amorphous InGaZnO4 (cooled at 3 K/ps), O atom (neighbours Ga at 1.82 Å (which has 4 O), Zn at 1.93 Å (5 O), In at 2.26 Å (6 O)), defect-free, quenched sample 2, rearranged to a lower form, 1 eV broadening, energy scale calibrated to ZnO's measured peak by r²SCAN with a full core hole (remark: such values missed their lab check; a learned potential made the glass) -> onset energy of the oxygen K-edge NEXAFS spectrum at the 0.25 Mb level 531.95 eV, centre of gravity of the oxygen K-edge X-ray absorption spectrum over 528–548 eV 538.46 eV, O K-edge NEXAFS peak position (1st of 3) 534.9 eV, photon energy of O K-edge absorption peak 2 of 3 538.3 eV, O K-edge photoabsorption peak location (no. 3 of 3) 546.6 eV
amorphous oxide with a metal composition of In:Ga:Zn = 5:1:3, O atom (neighbours Zn at 1.88 Å (which has 4 O), Ga at 1.90 Å (4 O), Zn at 1.96 Å (4 O), Zn at 2.04 Å (4 O)), pristine structure from quench run 2, 1 eV line broadening, absolute energy scale set by the measured peak of ZnO by LAK with a full core hole on r²SCAN geometries (remark: such values missed their lab check; a learned potential made the glass) -> onset energy of the oxygen K-edge NEXAFS spectrum at the 0.25 Mb level 533.01 eV, centre of gravity of the oxygen K-edge X-ray absorption spectrum over 528–548 eV 538.84 eV, O K-edge NEXAFS peak position (1st of 3) 535.5 eV, photon energy of O K-edge absorption peak 2 of 3 541.4 eV, O K-edge photoabsorption peak location (no. 3 of 3) 545.2 eV
amorphous Ga2O3, O atom (neighbours Ga at 1.85 Å (which has 4 O), Ga at 1.94 Å (4 O), Ga at 1.99 Å (5 O)), defect-free, quenched sample 3, 1 eV broadening, energy scale calibrated to ZnO's measured peak by r²SCAN with half a core hole (remark: such values missed their lab check; a learned potential made the glass) -> onset energy of the oxygen K-edge NEXAFS spectrum at the 0.25 Mb level 532.96 eV, centre of gravity of the oxygen K-edge X-ray absorption spectrum over 528–548 eV 539.12 eV, O K-edge NEXAFS peak position (1st of 3) 535.1 eV, photon energy of O K-edge absorption peak 2 of 3 537.6 eV, O K-edge photoabsorption peak location (no. 3 of 3) 540.1 eV
amorphous oxide with a metal composition of In:Ga:Zn = 4:1:1, O atom (neighbours In at 2.06 Å (which has 5 O), In at 2.13 Å (5 O), In at 2.21 Å (5 O), In at 2.45 Å (5 O); 2.4 Å from the defect) at an O vacancy (charge +2; the missing O was bonded to 2 In and 2 Ga; nearest metals Ga at 2.2 Å, In at 2.3 Å, In at 2.5 Å, Ga at 2.8 Å and Zn at 3.3 Å), spectral broadening 1 eV, measured ZnO peak used as the energy calibration standard by r²SCAN with a full core hole (remark: such values missed their lab check; a learned potential made the glass; includes a lasting rearrangement of the glass) -> onset energy of the oxygen K-edge NEXAFS spectrum at the 0.25 Mb level 531.49 eV, centre of gravity of the oxygen K-edge X-ray absorption spectrum over 528–548 eV 538.16 eV, O K-edge NEXAFS peak position (1st of 3) 532.9 eV, photon energy of O K-edge absorption peak 2 of 3 535.5 eV, O K-edge photoabsorption peak location (no. 3 of 3) 543.3 eV
amorphous In-Zn oxide (In:Zn = 1:3), random O atom, defect-free by r²SCAN with half a core hole (remark: such values missed their lab check; a learned potential made the glass) -> onset energy E_onset of the O K absorption edge at 0.25 Mb (average of 32 site values, 1 eV broadening, calibrated against the measured ZnO peak) 531.67 eV, min E_onset of the O K edge (32 sites, σ_abs = 0.25 Mb, broadening 1 eV, aligned to exp. ZnO peak) 530.85 eV, O K-edge onset (σ = 0.25 Mb, 1 eV broadening, calibrated to expt. ZnO peak, max. of 32 sites) 532.26 eV, spread (1 s.d.) of the X-ray absorption onset at the oxygen K edge among 32 sites 0.33 eV, mean E_onset at the O K edge (6 sites bonded to 2 In + 2 Zn, threshold 0.25 Mb, broadening 1 eV, calibrated to expt. ZnO peak) 531.63 eV, mean E_onset at the O K edge (3 sites bonded to 3 In + 1 Zn, threshold 0.25 Mb, broadening 1 eV, calibrated to expt. ZnO peak) 531.51 eV
amorphous ternary oxide containing indium and gallium in a mole ratio of 3 to 1, O atom (neighbours Ga at 1.88 Å (which has 4 O), In at 2.16 Å (6 O), In at 2.25 Å (5 O), In at 2.25 Å (6 O)), pristine structure from quench run 3, 1 eV line broadening, absolute energy scale set by the measured peak of ZnO by LAK with a full core hole on r²SCAN geometries (remark: such values missed their lab check; a learned potential made the glass) -> onset energy of the oxygen K-edge NEXAFS spectrum at the 0.25 Mb level 532.14 eV, centre of gravity of the oxygen K-edge X-ray absorption spectrum over 528–548 eV 538.63 eV, O K-edge NEXAFS peak position (1st of 3) 535.9 eV, photon energy of O K-edge absorption peak 2 of 3 538.5 eV, O K-edge photoabsorption peak location (no. 3 of 3) 547.1 eV
amorphous oxide with a metal composition of In:Ga:Zn = 4:2:3, O atom (neighbours In at 2.12 Å (which has 6 O), In at 2.14 Å (5 O), In at 2.20 Å (6 O), Zn at 2.26 Å (5 O)), pristine structure from quench run 4, 1 eV line broadening, absolute energy scale set by the measured peak of ZnO by LAK with a full core hole on r²SCAN geometries (remark: such values missed their lab check; a learned potential made the glass) -> onset energy of the oxygen K-edge NEXAFS spectrum at the 0.25 Mb level 531.49 eV, centre of gravity of the oxygen K-edge X-ray absorption spectrum over 528–548 eV 538.14 eV, O K-edge NEXAFS peak position (1st of 2) 533.4 eV, photon energy of O K-edge absorption peak 2 of 2 538.9 eV
amorphous ternary oxide containing indium and gallium in a mole ratio of 1 to 1, O atom (neighbours Ga at 1.87 Å (which has 4 O), Ga at 1.88 Å (4 O), Ga at 1.91 Å (3 O); 3.16 Å from the defect) at an O vacancy (charge 0; the missing O was bonded to 2 In and 1 Ga; nearest metals Ga at 1.5 Å, In at 1.7 Å, In at 2.7 Å, Ga at 3.1 Å and Ga at 3.2 Å), spectral broadening 1 eV, measured ZnO peak used as the energy calibration standard by r²SCAN with a full core hole (remark: such values missed their lab check; a learned potential made the glass) -> onset energy of the oxygen K-edge NEXAFS spectrum at the 0.25 Mb level 532.87 eV, centre of gravity of the oxygen K-edge X-ray absorption spectrum over 528–548 eV 538.90 eV, O K-edge NEXAFS peak position (1st of 4) 535.3 eV, photon energy of O K-edge absorption peak 2 of 4 536.5 eV, O K-edge photoabsorption peak location (no. 3 of 4) 540.3 eV, O K-edge XANES peak energy (peak 4 of 4) 544.5 eV
amorphous oxide with a metal composition of In:Ga:Zn = 3:1:2, O atom (neighbours In at 2.10 Å (which has 5 O), In at 2.19 Å (5 O), In at 2.20 Å (6 O), In at 2.22 Å (6 O)), pristine structure from quench run 1, 1 eV line broadening, absolute energy scale set by the measured peak of ZnO by r²SCAN with a full core hole (remark: such values missed their lab check; a learned potential made the glass) -> onset energy of the oxygen K-edge NEXAFS spectrum at the 0.25 Mb level 531.64 eV, centre of gravity of the oxygen K-edge X-ray absorption spectrum over 528–548 eV 538.42 eV, O K-edge NEXAFS peak position (1st of 3) 533.4 eV, photon energy of O K-edge absorption peak 2 of 3 539.1 eV, O K-edge photoabsorption peak location (no. 3 of 3) 547.0 eV
amorphous oxide with a metal composition of In:Ga:Zn = 2:1:2, O atom (neighbours Zn at 1.94 Å (which has 4 O), Zn at 2.05 Å (4 O), In at 2.15 Å (6 O), In at 2.21 Å (5 O)), pristine structure from quench run 4, 1 eV line broadening, absolute energy scale set by the measured peak of ZnO by LAK with a full core hole on r²SCAN geometries (remark: such values missed their lab check; a learned potential made the glass) -> onset energy of the oxygen K-edge NEXAFS spectrum at the 0.25 Mb level 531.68 eV, centre of gravity of the oxygen K-edge X-ray absorption spectrum over 528–548 eV 538.40 eV, O K-edge NEXAFS peak position (1st of 2) 533.3 eV, photon energy of O K-edge absorption peak 2 of 2 536.1 eV
amorphous ternary oxide containing indium and zinc in a mole ratio of 1 to 1, O atom (neighbours Zn at 1.96 Å (which has 4 O), In at 2.12 Å (5 O), In at 2.13 Å (5 O), In at 2.23 Å (5 O); 3.53 Å from the defect) at an O vacancy (charge +2; the missing O was bonded to 4 In; nearest metals In at 1.8 Å, In at 2.3 Å, In at 2.7 Å, In at 2.7 Å and In at 3.4 Å), spectral broadening 1 eV, measured ZnO peak used as the energy calibration standard by LAK with a full core hole on r²SCAN geometries (remark: such values missed their lab check; a learned potential made the glass; the structure isn't a minimum in HSE06; includes a lasting rearrangement of the glass) -> onset energy of the oxygen K-edge NEXAFS spectrum at the 0.25 Mb level 531.88 eV, centre of gravity of the oxygen K-edge X-ray absorption spectrum over 528–548 eV 538.46 eV, O K-edge NEXAFS peak position (1st of 2) 533.4 eV, photon energy of O K-edge absorption peak 2 of 2 537.9 eV
amorphous oxide with a metal composition of In:Ga:Zn = 2:1:1, O atom (neighbours In at 2.13 Å (which has 5 O), In at 2.16 Å (5 O), Ga at 2.20 Å (5 O), In at 2.33 Å (5 O); 2.44 Å from the defect) at an O vacancy (charge +2; the missing O was bonded to 4 In; nearest metals In at 2.1 Å, In at 2.5 Å, In at 2.6 Å, In at 2.7 Å and Zn at 3.6 Å), spectral broadening 1 eV, measured ZnO peak used as the energy calibration standard by r²SCAN with a full core hole (remark: such values missed their lab check; a learned potential made the glass) -> onset energy of the oxygen K-edge NEXAFS spectrum at the 0.25 Mb level 531.13 eV, centre of gravity of the oxygen K-edge X-ray absorption spectrum over 528–548 eV 538.23 eV, O K-edge NEXAFS peak position (1st of 3) 532.3 eV, photon energy of O K-edge absorption peak 2 of 3 536.3 eV, O K-edge photoabsorption peak location (no. 3 of 3) 540.3 eV
amorphous In-Ga-Zn oxide (In:Ga:Zn = 1:3:6), O atom (neighbours Ga at 1.90 Å (which has 5 O), Zn at 1.91 Å (4 O), Zn at 2.01 Å (5 O), Zn at 2.22 Å (4 O)), defect-free, quenched sample 4, 1 eV broadening, energy scale calibrated to ZnO's measured peak by r²SCAN with half a core hole (remark: such values missed their lab check; a learned potential made the glass) -> onset energy of the oxygen K-edge NEXAFS spectrum at the 0.25 Mb level 532.02 eV, centre of gravity of the oxygen K-edge X-ray absorption spectrum over 528–548 eV 539.05 eV, O K-edge NEXAFS peak position (1st of 3) 534.7 eV, photon energy of O K-edge absorption peak 2 of 3 539.0 eV, O K-edge photoabsorption peak location (no. 3 of 3) 541.1 eV
glassy In2O3, O atom (neighbours In at 2.13 Å (which has 6 O), In at 2.15 Å (5 O), In at 2.18 Å (6 O), In at 2.43 Å (5 O); 3.04 Å from the defect) at an O vacancy (charge +2; the missing O was bonded to 3 In; nearest metals In at 2.1 Å, In at 2.5 Å, In at 3.3 Å, In at 3.4 Å and In at 3.5 Å), spectral broadening 1 eV, measured ZnO peak used as the energy calibration standard by r²SCAN with half a core hole (remark: such values missed their lab check; a learned potential made the glass; includes a lasting rearrangement of the glass) -> onset energy of the oxygen K-edge NEXAFS spectrum at the 0.25 Mb level 530.60 eV, centre of gravity of the oxygen K-edge X-ray absorption spectrum over 528–548 eV 538.19 eV, O K-edge NEXAFS peak position (1st of 3) 533.4 eV, photon energy of O K-edge absorption peak 2 of 3 538.7 eV, O K-edge photoabsorption peak location (no. 3 of 3) 546.2 eV